Relaxed structures from a DFT study of Zr on B's site at the coherent twin boundary on (111) in BAs (F-43m); a rotation twin

They can include metastable forms, forms that only their symmetry keeps from distorting, and reference structures, such as a clean host or a free molecule. Many lattices were held, and may come from another functional. Learned potentials proposed many of the starting structures, and made any amorphous part.

A periodic cell with the fault and a point defect at one site (144 As, 143 B and 1 Zr atoms, charge +1), relaxed in r2SCAN:
288
Lattice="10.1538 -5.8623 0 0 11.7246 0 0 0 33.2042" pbc="T T T"
Zr 9.342 5.392 0.322
As 5.094 -2.914 2.06
As 8.476 -2.906 2.069
As 3.418 0.008 2.072
As 6.789 0.017 2.061
As 5.095 2.939 2.059
As 8.509 2.93 2.067
As 1.717 2.953 2.072
As 0.025 5.866 2.06
As 3.411 5.867 2.06
As 6.793 5.902 2.067
As 1.723 8.791 2.069
As 0.159 0.09 2.483
B 6.79 -3.876 2.764
B 5.107 -0.962 2.765
B 8.484 -0.955 2.763
B 3.404 1.964 2.765
B 6.784 1.973 2.755
B 1.722 4.901 2.766
B 5.103 4.886 2.755
B 8.501 4.907 2.819
B 0.04 7.816 2.764
B 3.416 7.821 2.763
B 1.812 -1.01 2.869
B 0.033 2.072 2.869
As 6.794 -3.89 4.841
As 5.11 -0.966 4.842
As 8.488 -0.956 4.842
As 3.413 1.969 4.838
As 6.797 1.971 4.835
As 1.72 4.905 4.843
As 5.108 4.898 4.835
As 0.03 7.826 4.84
As 3.417 7.826 4.843
As 1.768 -0.992 4.914
As 0.026 2.024 4.914
As 8.48 4.894 4.879
B 8.486 -4.86 5.541
B 6.8 -1.937 5.531
B 1.726 0.995 5.544
B 5.104 0.99 5.525
B 8.487 0.995 5.527
B 3.412 3.923 5.525
B 6.788 3.917 5.542
B 5.107 6.849 5.527
B 1.724 6.854 5.531
B 0.036 9.775 5.54
B 3.446 -1.96 5.573
B 0.027 3.96 5.573
As 8.482 -4.872 7.609
As 3.426 -1.952 7.626
As 6.795 -1.942 7.603
As 1.72 0.992 7.61
As 5.102 0.989 7.598
As 8.485 0.991 7.601
As 0.024 3.939 7.626
As 3.41 3.922 7.598
As 6.789 3.918 7.609
As 5.102 6.849 7.601
As 1.717 6.853 7.603
As 0.024 9.779 7.609
B 5.111 -2.926 8.304
B 8.486 -2.915 8.295
B 0.024 0.012 8.29
B 3.413 0.01 8.294
B 6.793 0.013 8.289
B 1.717 2.948 8.294
B 5.097 2.941 8.292
B 8.483 2.942 8.293
B 0.023 5.886 8.303
B 3.409 5.874 8.289
B 6.79 5.872 8.293
B 1.721 8.804 8.295
As 5.1 -2.925 10.389
As 8.479 -2.921 10.385
As 0.018 0.01 10.382
As 3.405 0.01 10.384
As 6.788 0.009 10.382
As 1.712 2.943 10.384
As 5.094 2.94 10.383
As 8.479 2.94 10.384
As 0.018 5.878 10.389
As 3.403 5.872 10.382
As 6.786 5.871 10.384
As 1.711 8.802 10.386
B 8.478 -4.877 11.074
B 3.404 -1.946 11.074
B 6.788 -1.945 11.078
B 1.71 0.986 11.074
B 5.095 0.986 11.075
B 8.477 0.987 11.077
B 0.017 3.919 11.075
B 3.402 3.918 11.075
B 6.785 3.916 11.074
B 1.711 6.849 11.077
B 5.094 6.846 11.078
B 0.017 9.779 11.074
As 8.474 -4.879 13.14
As 3.397 -1.948 13.14
As 6.782 -1.947 13.142
As 1.704 0.983 13.14
As 5.089 0.983 13.141
As 8.472 0.984 13.142
As 0.012 3.915 13.14
As 3.397 3.915 13.141
As 6.78 3.914 13.14
As 1.705 6.846 13.142
As 5.089 6.844 13.142
As 0.012 9.777 13.14
B 6.78 -3.903 13.826
B 1.703 -0.972 13.825
B 5.088 -0.971 13.827
B 8.473 -0.971 13.827
B 0.011 1.96 13.825
B 3.395 1.96 13.825
B 6.78 1.96 13.827
B 1.703 4.891 13.826
B 5.088 4.89 13.827
B 8.472 4.89 13.825
B 0.011 7.822 13.826
B 3.396 7.822 13.827
As 6.775 -3.906 15.895
As 1.698 -0.975 15.894
As 5.083 -0.975 15.895
As 8.467 -0.974 15.895
As 0.005 1.956 15.894
As 3.39 1.956 15.894
As 6.775 1.957 15.895
As 1.697 4.888 15.895
As 5.082 4.887 15.895
As 8.467 4.887 15.894
As 0.005 7.819 15.895
As 3.39 7.819 15.895
B 5.081 -2.93 16.581
B 8.466 -2.929 16.581
B 0.004 0.001 16.581
B 3.389 0.002 16.58
B 6.773 0.002 16.581
B 1.696 2.933 16.581
B 5.081 2.933 16.581
B 8.466 2.933 16.582
B 0.004 5.864 16.581
B 3.389 5.864 16.581
B 6.774 5.863 16.581
B 1.697 8.795 16.581
As 8.461 -2.933 18.649
As 3.384 -0.001 18.649
As 6.769 -0.001 18.65
As 10.153 -0.001 18.65
As 1.691 2.93 18.649
As 5.076 2.931 18.649
As 3.384 5.861 18.649
As 6.769 5.861 18.65
As 1.692 8.792 18.649
As 5.077 8.792 18.65
As -0.001 11.723 18.649
As 8.461 2.931 18.651
B 6.767 -1.956 19.335
B 10.152 -1.956 19.336
B 1.691 0.975 19.336
B 5.075 0.976 19.335
B 8.459 0.976 19.337
B 3.383 3.906 19.335
B 6.767 3.906 19.338
B 10.153 3.906 19.337
B 1.69 6.837 19.336
B 5.075 6.837 19.336
B 8.46 6.837 19.337
B 3.383 9.769 19.336
As 6.762 -1.959 21.403
As 10.147 -1.96 21.405
As 1.686 0.972 21.405
As 5.07 0.974 21.403
As 8.454 0.973 21.405
As 3.379 3.903 21.403
As 6.763 3.904 21.406
As 10.147 3.904 21.406
As 1.685 6.834 21.403
As 5.07 6.834 21.404
As 8.455 6.835 21.405
As 3.378 9.766 21.404
B 10.147 -3.914 22.092
B 5.069 -0.98 22.089
B 8.452 -0.983 22.089
B 3.377 1.949 22.092
B 6.76 1.949 22.093
B 10.146 1.948 22.092
B 1.686 4.879 22.089
B 5.068 4.879 22.093
B 8.454 4.88 22.093
B 3.376 7.81 22.088
B 6.761 7.811 22.091
B 1.685 10.742 22.092
As 10.143 -3.916 24.16
As 5.064 -0.981 24.154
As 8.448 -0.987 24.153
As 3.373 1.946 24.159
As 6.755 1.945 24.161
As 10.141 1.943 24.158
As 1.684 4.875 24.155
As 5.063 4.875 24.161
As 8.449 4.877 24.16
As 3.37 7.808 24.153
As 6.754 7.809 24.158
As 1.681 10.74 24.16
B 8.448 -2.94 24.845
B 3.373 -0.006 24.849
B 10.142 -0.019 24.836
B 1.682 2.922 24.849
B 8.446 2.921 24.846
B 6.754 5.852 24.847
B 10.142 5.854 24.85
B 1.68 8.784 24.845
B 5.056 8.791 24.836
B 6.757 -0.009 24.851
B 5.062 2.921 24.856
B 3.372 5.855 24.85
As 8.439 -2.941 26.934
As 3.368 -0.008 26.94
As 6.751 -0.011 26.944
As 10.138 -0.032 26.918
As 1.679 2.919 26.94
As 8.441 2.914 26.935
As 3.367 5.851 26.943
As 6.745 5.851 26.936
As 10.14 5.853 26.941
As 1.673 8.777 26.934
As 5.042 8.794 26.918
As 5.054 2.916 26.952
B 10.138 -3.914 27.63
B 5.057 -0.984 27.638
B 8.443 -0.991 27.635
B 6.749 1.942 27.642
B 10.135 1.911 27.591
B 1.677 4.869 27.637
B 5.057 4.872 27.641
B 8.444 4.874 27.627
B 3.365 7.806 27.635
B 6.724 7.82 27.592
B 1.68 10.735 27.63
B 3.359 1.938 27.655
As 10.135 1.888 29.634
As 6.704 7.832 29.634
As 10.14 -3.91 29.695
As 5.055 -0.979 29.709
As 8.442 -0.992 29.707
As 3.342 1.928 29.733
As 6.744 1.939 29.712
As 1.681 4.865 29.709
As 5.052 4.869 29.711
As 8.442 4.872 29.691
As 3.363 7.805 29.707
As 1.685 10.734 29.695
B 8.397 6.874 30.267
B -0.001 9.695 30.267
B 6.744 -1.953 30.399
B 10.137 -1.961 30.406
B 5.046 0.971 30.417
B 8.44 0.961 30.394
B 3.365 3.883 30.417
B 6.755 3.899 30.386
B 1.681 6.815 30.398
B 5.054 6.827 30.394
B 3.372 9.758 30.406
B 1.641 0.946 30.45
As 8.208 -4.589 32.265
As 0.131 9.401 32.265
As 3.392 -1.959 32.485
As 6.722 -1.889 32.487
As 8.437 0.941 32.477
As 5.032 0.984 32.494
As 0 3.915 32.485
As 3.368 3.864 32.494
As 6.766 3.906 32.455
As 1.726 6.763 32.486
As 5.035 6.835 32.477
As 1.535 0.885 32.553
B 5.076 -2.93 33.188
B 8.416 -2.797 33.189
B 3.326 -0.004 33.197
B 6.721 0.031 33.188
B 1.66 2.88 33.197
B 5.068 2.926 33.192
B 8.477 2.88 33.152
B 3.389 5.804 33.188
B 0.002 5.859 33.188
B 6.735 5.9 33.152
B 1.787 8.684 33.189

A periodic cell with the fault and a point defect at one site (144 As, 143 B and 1 Zr atoms, charge +1), relaxed in r2SCAN:
288
Lattice="10.1538 -5.8623 0 0 11.7246 0 0 0 33.2042" pbc="T T T"
Zr 0.814 -0.471 0.32
As 8.438 -2.909 2.07
As 3.362 0.038 2.065
As 6.745 0.005 2.058
As 10.131 0.004 2.059
As 5.061 2.947 2.059
As 8.433 2.928 2.067
As 1.68 2.956 2.068
As 3.367 5.879 2.058
As 6.738 5.87 2.07
As 1.647 8.791 2.065
As 5.06 8.802 2.057
As 9.997 -5.773 2.481
B 6.751 -3.899 2.763
B 1.655 -0.957 2.818
B 5.054 -0.976 2.754
B 8.435 -0.962 2.764
B 3.365 1.986 2.762
B 6.74 1.959 2.761
B 10.116 1.954 2.763
B 1.673 4.907 2.761
B 5.05 4.9 2.764
B 3.371 7.835 2.754
B 10.123 -3.791 2.868
B 8.344 4.852 2.867
As 5.048 -0.965 4.834
As 8.436 -0.958 4.841
As 3.362 1.971 4.839
As 6.739 1.963 4.841
As 10.126 1.963 4.839
As 1.668 4.905 4.841
As 5.047 4.896 4.841
As 3.359 7.833 4.834
As 6.743 7.83 4.836
As 10.13 -3.839 4.913
As 8.389 4.869 4.913
As 1.675 10.756 4.877
B 3.369 -1.946 5.54
B 6.745 -1.94 5.523
B 1.671 1.002 5.539
B 5.05 0.987 5.526
B 8.432 0.991 5.529
B 3.357 3.925 5.529
B 10.12 3.913 5.539
B 1.67 6.856 5.526
B 5.052 6.852 5.523
B 8.43 6.856 5.543
B 10.129 -1.902 5.572
B 6.711 3.902 5.571
As 6.746 -1.942 7.597
As 10.131 -1.923 7.625
As 1.673 0.99 7.608
As 5.054 0.986 7.599
As 8.439 0.99 7.601
As 3.361 3.919 7.601
As 6.73 3.91 7.624
As 10.132 3.916 7.608
As 1.671 6.853 7.599
As 5.053 6.851 7.596
As 8.435 6.853 7.609
As 3.367 9.779 7.607
B 8.439 -2.915 8.293
B 3.366 0.009 8.291
B 6.747 0.011 8.287
B 10.133 0.024 8.302
B 1.67 2.947 8.293
B 5.045 2.936 8.302
B 8.435 2.941 8.293
B 3.363 5.874 8.287
B 6.743 5.872 8.292
B 10.132 5.873 8.289
B 1.674 8.804 8.291
B 5.059 8.803 8.29
As 10.137 -5.854 10.381
As 5.062 -2.923 10.381
As 8.444 -2.921 10.383
As 3.369 0.008 10.382
As 6.753 0.009 10.38
As 10.138 0.015 10.388
As 1.676 2.941 10.384
As 5.055 2.936 10.388
As 8.444 2.939 10.383
As 3.368 5.871 10.38
As 6.751 5.871 10.383
As 1.677 8.802 10.382
B 8.445 -4.877 11.072
B 3.37 -1.947 11.072
B 6.753 -1.945 11.073
B 10.138 -1.944 11.073
B 1.677 0.985 11.072
B 5.061 0.983 11.075
B 8.445 0.986 11.076
B 3.367 3.917 11.076
B 6.751 3.915 11.073
B 10.138 3.916 11.072
B 1.679 6.849 11.076
B 5.06 6.847 11.073
As 8.451 -4.879 13.138
As 3.375 -1.948 13.138
As 6.759 -1.947 13.139
As 10.143 -1.947 13.139
As 1.682 0.983 13.138
As 5.067 0.982 13.14
As 8.45 0.984 13.14
As 3.373 3.915 13.14
As 6.758 3.914 13.138
As 10.144 3.915 13.138
As 1.683 6.846 13.14
As 5.066 6.846 13.139
B 6.76 -3.902 13.824
B 10.144 -3.902 13.824
B 1.683 -0.972 13.824
B 5.067 -0.972 13.825
B 8.452 -0.971 13.825
B 3.375 1.96 13.824
B 6.759 1.96 13.825
B 10.145 1.96 13.824
B 1.682 4.892 13.825
B 5.067 4.891 13.825
B 8.452 4.891 13.824
B 3.376 7.822 13.825
As 6.766 -3.904 15.892
As 10.15 -3.904 15.893
As 1.689 -0.973 15.892
As 5.073 -0.973 15.893
As 8.458 -0.973 15.893
As 3.381 1.958 15.893
As 6.765 1.958 15.893
As 10.15 1.958 15.893
As 1.689 4.889 15.893
As 5.073 4.889 15.893
As 8.458 4.889 15.892
As 3.381 7.82 15.893
B 10.151 -5.859 16.579
B 5.074 -2.928 16.579
B 8.459 -2.928 16.579
B 3.382 0.003 16.579
B 6.767 0.003 16.579
B 10.151 0.003 16.579
B 1.69 2.934 16.579
B 5.074 2.934 16.579
B 8.459 2.934 16.579
B 3.382 5.866 16.579
B 6.767 5.866 16.579
B 1.69 8.797 16.579
As 5.08 -2.93 18.647
As 8.465 -2.93 18.648
As 0.003 0.001 18.648
As 3.387 0.001 18.648
As 6.772 0.001 18.648
As 1.695 2.932 18.648
As 5.08 2.932 18.647
As 8.465 2.932 18.648
As 0.004 5.863 18.648
As 3.388 5.863 18.647
As 6.773 5.864 18.647
As 1.695 8.795 18.648
B 8.465 -4.885 19.335
B 3.389 -1.954 19.335
B 6.773 -1.954 19.334
B 1.696 0.977 19.335
B 5.081 0.977 19.335
B 8.466 0.977 19.333
B 0.004 3.908 19.334
B 3.389 3.908 19.334
B 6.773 3.909 19.334
B 1.697 6.84 19.334
B 5.081 6.84 19.333
B 0.004 9.771 19.335
As 8.47 -4.887 21.403
As 3.394 -1.956 21.404
As 6.778 -1.957 21.401
As 1.702 0.975 21.403
As 5.086 0.974 21.403
As 8.472 0.974 21.401
As 0.009 3.906 21.402
As 3.395 3.905 21.401
As 6.779 3.906 21.402
As 1.703 6.837 21.403
As 5.086 6.838 21.401
As 0.009 9.768 21.403
B 6.779 -3.911 22.09
B 1.702 -0.98 22.09
B 5.087 -0.981 22.091
B 8.47 -0.981 22.087
B 6.781 1.95 22.086
B 0.01 1.951 22.09
B 3.395 1.951 22.09
B 1.704 4.882 22.086
B 5.087 4.885 22.087
B 8.471 4.883 22.09
B 0.01 7.813 22.089
B 3.396 7.814 22.091
As 6.783 -3.914 24.158
As 1.707 -0.983 24.158
As 5.093 -0.985 24.159
As 8.472 -0.986 24.153
As 0.014 1.949 24.157
As 3.402 1.949 24.156
As 6.786 1.947 24.151
As 1.709 4.878 24.151
As 5.092 4.884 24.152
As 8.475 4.88 24.157
As 0.015 7.808 24.156
As 3.401 7.811 24.159
B 8.474 -2.938 24.847
B 0.014 -0.006 24.848
B 3.402 -0.008 24.844
B 6.784 -0.006 24.848
B 1.708 2.926 24.843
B 5.1 2.931 24.833
B 8.476 2.924 24.843
B 0.014 5.846 24.834
B 3.399 5.856 24.848
B 6.783 5.858 24.847
B 1.71 8.786 24.844
B 5.094 -2.939 24.855
As 8.477 -2.942 26.938
As 0.016 -0.008 26.939
As 3.41 -0.009 26.933
As 6.788 -0.01 26.941
As 1.717 2.923 26.932
As 5.114 2.933 26.916
As 8.482 2.916 26.932
As 0.018 5.831 26.916
As 3.404 5.853 26.941
As 6.788 5.856 26.938
As 1.714 8.778 26.933
As 5.102 -2.944 26.951
B 1.712 -0.987 27.624
B 5.099 -0.989 27.64
B 8.478 -0.991 27.635
B 0.018 1.95 27.628
B 6.791 1.945 27.633
B 3.432 1.96 27.589
B 1.713 4.873 27.633
B 5.099 4.88 27.635
B 8.476 4.874 27.628
B 0.02 7.775 27.589
B 3.407 7.806 27.64
B 6.797 -3.923 27.653
As 3.451 1.97 29.632
As 0.02 7.751 29.632
As 6.813 -3.933 29.732
As 1.713 -0.989 29.689
As 5.103 -0.992 29.71
As 8.475 -0.997 29.707
As 6.792 1.943 29.705
As 0.015 1.953 29.693
As 1.714 4.871 29.705
As 5.101 4.884 29.707
As 8.47 4.873 29.693
As 3.411 7.802 29.71
B 1.758 1.013 30.265
B 0.003 9.696 30.265
B 8.515 -4.915 30.448
B 3.4 -1.962 30.384
B 6.791 -1.978 30.414
B 5.101 0.966 30.392
B 8.474 0.954 30.396
B 0.019 3.903 30.404
B 3.411 3.909 30.396
B 6.784 3.896 30.404
B 1.715 6.824 30.392
B 5.109 6.833 30.414
As 1.947 1.273 32.263
As 10.024 3.54 32.263
As 3.389 -1.957 32.453
As 6.787 -1.999 32.491
As 8.429 0.901 32.484
As 5.12 0.972 32.475
As 0.001 3.915 32.483
As 6.763 3.903 32.483
As 3.434 3.973 32.484
As 1.718 6.804 32.475
As 5.124 6.845 32.491
As 8.62 -4.977 32.551
B 8.495 -2.982 33.195
B 5.088 -2.938 33.19
B 6.767 -0.059 33.186
B 3.421 0.037 33.15
B 8.369 2.822 33.187
B 5.08 2.932 33.186
B 1.74 3.065 33.187
B 0 5.859 33.186
B 3.434 5.893 33.186
B 6.831 5.858 33.195
B 1.678 8.743 33.15
